Sc2Ti2SiGe (Imma, orthorhombic)
functional: r²SCAN
electronic density of states near the Fermi level (within about 0.4 eV): 0.792 states/eV per atom
highest zone-center phonon frequency of the computed cell: 328.0 cm-1
mixing energy relative to ScTiSi and ScTiGe in the P4/nmm structure: 0.209 meV atom⁻¹

Ce2Mn2SiGe (P4mm, tetragonal)
functional: HSEsol
electronic density of states near the Fermi level (within about 0.4 eV): 0.722 states/eV per atom
mixing energy relative to CeMnSi and CeMnGe in the P4/nmm structure: 2.875 meV atom⁻¹

InScCu2 intermetallic (Immm, orthorhombic)
functional: optB88-vdW
electronic density of states near the Fermi level (within about 0.4 eV): 0.385 states/eV per atom

BaPtAu4 intermetallic (Cmmm, orthorhombic)
functional: GGA-PBEsol
electronic density of states near the Fermi level (within about 0.4 eV): 0.294 states/eV per atom
Hill-averaged shear modulus G_H: 44.68 GPa
aggregate Young's modulus Y (VRH): 119.0 GPa
highest zone-center phonon frequency of the computed cell: 181.0 cm-1
mixing energy relative to BaPt5 and BaAu5 in the P6/mmm structure: -37.56 meV atom⁻¹
Poisson's ratio from the Hill-averaged bulk and shear moduli: 0.332

tungsten fluoride WF5 (C2/c, monoclinic)
functional: r²SCAN
electronic density of states near the Fermi level (within about 0.4 eV): 0.547 states/eV per atom

hafnium niobium telluride Hf2NbTe6 (P-31m, trigonal)
functional: r²SCAN+D3(BJ)
electronic density of states near the Fermi level (within about 0.4 eV): 0.511 states/eV per atom
highest zone-center phonon frequency of the computed cell: 200.8 cm-1
mixing energy relative to HfTe2 and NbTe2 in the P-3m1 structure: 36.7 meV atom⁻¹

IrRhPt10 intermetallic (C2/m, monoclinic), +3% (001) biaxial strain
functional: HSE
electronic density of states near the Fermi level (within about 0.4 eV): 1.120 states/eV per atom
mean biaxial stress (tension positive): 4.777 GPa

Ca4La4IrRu intermetallic (I4/mmm, tetragonal)
functional: AM05
electronic density of states near the Fermi level (within about 0.4 eV): 0.965 states/eV per atom

zirconium aluminum nitride Zr2AlN (C2/m, monoclinic)
functional: r²SCAN
electronic density of states near the Fermi level (within about 0.4 eV): 0.355 states/eV per atom
highest zone-center phonon frequency of the computed cell: 513.1 cm-1

Ru3RhSn8 intermetallic (P422, tetragonal), -1% (100) biaxial strain
functional: GGA-PBEsol
electronic density of states near the Fermi level (within about 0.4 eV): 0.571 states/eV per atom
strain energy per atom: 3.179 meV atom⁻¹
mean biaxial stress (tension positive): -2.665 GPa

cobalt silicide CoSi (Pnma, orthorhombic)
functional: r²SCAN
electronic density of states near the Fermi level (within about 0.4 eV): 0.468 states/eV per atom

magnesium gallium nitride MgGaN (P4/nmm, tetragonal)
functional: r²SCAN+D4
electronic density of states near the Fermi level (within about 0.4 eV): 0.066 states/eV per atom